Calculated properties

We ran r2SCAN+rVV10//rev-vdW-DF2 on the reaction Cu(C2H4)* → Cu* + C2H4* on Al/Cu-terminated η2-CuAl(001) (axes b < c < a) (remark: this method puts whole depositions too far uphill) and found that its reaction energy with each species adsorbed separately is 0.20 eV.

We ran optB88-vdW//rev-vdW-DF2 on the surface dissociation step CH3C(CH2)NCCH3* + * → CH3CNC(CH2)CH2* + H* on Co/Si-terminated CoSi2(110) (remark: not checked against measurements; the surface itself rearranges) and found that its reaction energy with each species adsorbed separately is 0.21 eV.

We ran RPBE//rev-vdW-DF2 on the surface reaction HF(a) → F(a) + H(a) over Si-terminated Mo3Si(110) precovered by F at 8.9 per nm² (surface cell area 1.35 nm²) (remark: not checked against measurements; the surface itself rearranges) and found that its reaction energy with each species adsorbed separately is -0.33 eV.

We ran rev-vdW-DF2 on CO loss from cyclo[C(CHCO)CHCHCHCH]* on Rh(100) to give cyclo[C(CH)CHCHCHCH]* and CO* (remark: not checked against measurements) and found that its reaction energy with each species adsorbed separately is -0.50 eV.

We ran rev-vdW-DF2 on bond cleavage in CH3CH2I* to yield CH2CH2I* and H* on Ir(111) with an acetylacetonate adlayer of 3.1 ligands nm⁻² (1.61 nm² cell, acac: acetylacetonate) (remark: not checked against measurements; the layer rearranges into a higher form than its reference, and a lower one may exist; an adsorbed state may be short-lived; the layer rearranges into a lower form than its reference; the layer has a lower arrangement that the search missed; the search may have missed a lower arrangement of the layer) and found that its reaction energy with each species adsorbed separately is -0.06 eV.

We ran HSE06-D3(BJ)//r2SCAN+rVV10 with a ωB97M-V cluster correction on the etch step (*O)3SiF + HF(g) + NH3(g) → (*O)2SiF2 + *OH + NH3(g) (HF breaking the Si-O back bond, with NH3 as the proton's relay) on α-quartz SiO2(10-10) surface with 7.6 vicinal Si-OH groups per nm² (1.31 nm² surface cell) (remark: not checked against measurements; the reference surface relaxed to a lower form) and found that its overall reaction energy (isolated reactants to isolated products) is 0.17 eV and its ΔE (separated reactants → adsorbed products) is -0.16 eV.

We ran rev-vdW-DF2 on the reaction Ru(C6H6)* → Ru(cyclo[CCHCHCHCHCH])* + H* on Al/Ru-terminated RuAl(110) (remark: this method puts whole depositions too far uphill; an adsorbate's ring lies on the surface, and has nearly left its metal) and found that its reaction energy with each species adsorbed separately is -0.34 eV.

When the cleavage of HCO* into CO* and H* on the Al/Cu-terminated (101) surface of θ-phase CuAl2 is calculated with r2SCAN+rVV10//rev-vdW-DF2 (remark: not checked against measurements; the surface itself rearranges), the reaction energy with each species adsorbed separately is 0.37 eV.